DD-PBE0 run on F_O defect in a-In-Ga-Zn-O with a cation ratio of In:Ga:Zn = 2:1:3, threefold O site in the pristine host with Ga at 1.78 Å and Zn at 1.88 and 1.97 Å, EF = EC, ½F2 and ½O2 as references (remark: a learned potential made the glass; not checked against measurements; one site in one model) finished: defect formation energy E^f[X^q] for q = +1 = -0.68 eV, defect formation energy E^f[X^q] for q = -1 = 0.03 eV
optB88-vdW//rev-vdW-DF2 run on O-precovered Rh(111) (7.9 O per nm²) with adsorbed Rh(CO), surface cell area 1.01 nm² (remark: the same calculation in rev-vdW-DF2 missed its lab check on clean surfaces; the layer rearranges into a higher form than its reference, and a lower one may exist; the search may have missed a lower arrangement of the layer) finished: formation energy ΔEf with respect to solid rhodium and gaseous CH4, H2O and H2 = 2.91 eV, E_ads − E_ads(clean surface), positive if weaker = 0.99 eV
RPBE//rev-vdW-DF2 run on Ta(NH3)F4 adsorbed on N-terminated ε-TaN(10-11) (remark: the same calculation in rev-vdW-DF2 missed its lab check) finished: formation energy ΔEf with respect to solid tantalum and gaseous HF, NH3 and H2 = -6.88 eV
hybrid DFT (HSE06) run on O interstitial in amorphous In-Ga-Zn-O (In:Ga:Zn = 1:1:2), peroxide-type site, coordination in charge state 0: O_a (Zn 2.01 Å, In 2.17 Å), O_b (Zn 1.97 Å, In 2.29 Å), Fermi level: CBM, reference: ½O2 (remark: a learned potential made the glass; not checked against measurements, and a related check on crystals missed; one site in one model; includes a lasting rearrangement of the glass) finished: defect formation energy E^f[X^q] for q = -2 = -1.29 eV
hybrid DFT (HSE06) run on interstitial H in amorphous InGaZnO4, mean over 4 sites with 1 In + 1 Zn around the hydroxyl's O, Fermi level at the conduction band minimum, against ½H2 (remark: a learned potential made the glass; not checked against measurements) finished: defect formation energy E^f[X^q] for q = +1 = -0.78 eV
HSE06 (relaxed in HSE06) run on single water molecule incorporated molecularly or as two hydroxyl groups in amorphous indium gallium zinc oxide (In:Ga:Zn = 3:1:2), at a site beside a void where it rests at charge 0 as two hydroxyls, with O bonded to Ga at 2.10 Å, In at 2.31 Å, In at 2.42 Å, and O bonded to Ga at 1.93 Å, In at 2.12 Å, Zn at 2.40 Å, Fermi level at the conduction band minimum, against water vapour (remark: a learned potential made the glass; not checked against measurements, and a related check on crystals missed; without dispersion; one site in one model; includes a lasting rearrangement of the glass) finished: defect formation energy E^f[X^q] for q = 0 = -0.87 eV
optB88-vdW//rev-vdW-DF2 run on Ti(CH3NCH2)(N(CH3)2)Cl2 adsorbed on Al-terminated Al3Ti(110) (remark: the same calculation in rev-vdW-DF2 missed its lab check) finished: E_f [Ti(s)/CH4(g)/NH3(g)/HCl(g)/H2(g) references] = -1.86 eV
hybrid DFT (HSE06) run on interstitial O in amorphous In-Zn oxide (In:Zn = 1:5), mean over sites, Fermi level at the conduction band minimum, against ½O2 (remark: a learned potential made the glass; not checked against measurements, and a related check on crystals missed) finished: defect formation energy E^f[X^q] for q = 0 = 0.81 eV, defect formation energy E^f[X^q] for q = -2 = -0.58 eV
DFT (r2SCAN) run on a Ga vacancy near the interface of pseudomorphic Al0.5Ga0.5N on GaN(0001), 6.0 Å into the Al0.5Ga0.5N from interface 2, the N face, (000-1), of GaN against Al0.5Ga0.5N, at a site bonded to 4 N, Fermi level at the VBM of GaN, against α-Ga (remark: one site in one model; the defect moves or rebonds away from this site; not checked against measurements) finished: E^f (q = +3) = 8.25 eV, E^f (q = +2) = 8.45 eV
DFT (r2SCAN) run on N2 molecule at an interstitial site in amorphous InGaZnO with an In:Ga:Zn ratio of 10:1:1, averaged over sites adjacent to voids, EF at the CBM, relative to N2 gas (remark: a learned potential made the glass; not checked against measurements; without dispersion) finished: defect formation energy E^f[X^q] for q = 0 = 1.12 eV
hybrid DFT (HSE06) run on a C vacancy near the interface of SiO2 on 4H-SiC(11-20), 3.8 Å into the 4H-SiC from interface 2, at a site bonded to 4 Si, Fermi level at the VBM of 4H-SiC, against graphite (remark: one site in one model; not checked against measurements) finished: E^f (q = +2) = 1.69 eV
r2SCAN+rVV10//rev-vdW-DF2 run on CNH/Ru(10-11) (remark: the same calculation in rev-vdW-DF2 missed its lab check) finished: formation energy E_f with respect to gaseous CH4, NH3 and H2 = 0.81 eV
DFT (r2SCAN) run on one H sitting in an O vacancy of amorphous In-Zn oxide having In:Zn = 2:1, averaged over sites, Fermi level at EC, chemical potentials from ½O2 and ½H2 (remark: a learned potential made the glass; not checked against measurements; some of its traps are shallow in r2SCAN, and may ionise in a larger cell) finished: defect formation energy E^f[X^q] for q = -1 = 4.96 eV
hybrid DFT (HSE06) run on O2 molecule at an interstitial site in amorphous InGaZnO with an In:Ga:Zn ratio of 2:1:1, averaged over sites adjacent to voids, EF at the CBM, relative to O2 gas (remark: a learned potential made the glass; not checked against measurements, and a related check on crystals missed; without dispersion) finished: defect formation energy E^f[X^q] for q = 0 = 1.13 eV, defect formation energy E^f[X^q] for q = -1 = 0.54 eV, defect formation energy E^f[X^q] for q = -2 = 0.09 eV
RPBE//rev-vdW-DF2 run on CH2CCHC(CH2)O adsorbed on Si-terminated PtSi(011) (axes b < a < c) (remark: the same calculation in rev-vdW-DF2 missed its lab check) finished: formation energy E_f with respect to gaseous CH4, H2O and H2 = 6.16 eV
HISS run on fluorine incorporated in place of oxygen in an amorphous In-Ga-O network (In-to-Ga ratio of 3 to 1), O site, original bond lengths 1.93 Å (Ga) and 2.14, 2.16, 2.27 Å (In), Fermi energy at the CBM, relative to ½F2 and ½O2 (remark: a learned potential made the glass; not checked against measurements; one site in one model) finished: defect formation energy E^f[X^q] for q = +1 = -0.51 eV, defect formation energy E^f[X^q] for q = -1 = 1.23 eV
r2SCAN+rVV10//rev-vdW-DF2 run on BC/Mo(321) (remark: the same calculation in rev-vdW-DF2 missed its lab check) finished: formation energy E_f with respect to gaseous BH3, CH4 and H2 = -0.87 eV
RPBE//rev-vdW-DF2 run on SiICH3/t-WSi2(112) (Si-terminated) (remark: the same calculation in rev-vdW-DF2 missed its lab check) finished: formation energy relative to CH4(g), SiH4(g), HI(g) and H2(g) = -0.58 eV
RPBE//rev-vdW-DF2 run on CFC(O)CCO/Cu(111) (remark: the same calculation in rev-vdW-DF2 missed its lab check) finished: formation energy relative to H2O(g), CH4(g), HF(g) and H2(g) = 10.24 eV
RPBE//rev-vdW-DF2 run on Al/Ni-terminated NiAl(110) with adsorbed CH3C(CH)NH (remark: the same calculation in rev-vdW-DF2 missed its lab check) finished: formation energy E_f with respect to gaseous CH4, NH3 and H2 = 3.92 eV
HSE06 (relaxed in HSE06) run on Cl_O defect in a-In-Ga-Zn-O with a cation ratio of In:Ga:Zn = 3:2:1, fourfold-coordinated O site, originally 1.88 Å from Ga, 1.98 Å from Zn, 2.36 and 2.58 Å from two In, Fermi level at the bottom of the conduction band, ½Cl2 and ½O2 as references (remark: a learned potential made the glass; not checked against measurements; one site in one model; includes a lasting rearrangement of the glass) finished: defect formation energy E^f[X^q] for q = -1 = 2.82 eV
RPBE//rev-vdW-DF2 run on CH3NC/Co(0001) (remark: the same calculation in rev-vdW-DF2 missed its lab check) finished: formation energy E_f with respect to gaseous CH4, NH3 and H2 = 3.26 eV
DFT (r2SCAN) run on interstitially incorporated H close to where the HfO2/SiO2 stack meets a strained Si0.5Ge0.5(001) layer pseudomorphic to Si, 6.7 Å into the Si0.5Ge0.5 from interface 1, the upper (001) face of Si0.5Ge0.5 against SiO2, bonded to 1 Ge + 1 Si at charge +1, bonded to 1 Si at charge -1, Fermi level at the VBM of Si0.5Ge0.5, against H2 molecules (remark: one site in one model; includes a wider rearrangement of the stack; its depth differs with its charge; not checked against measurements) finished: E^f (q = +1) = 1.38 eV
RPBE on r2SCAN geometries run on TiTaN2 (I4_1/amd), neutral N vacancy, alloy with ordered site occupancies (remark: not checked against measurements) finished: formation energy referenced to N2 = 1.51 eV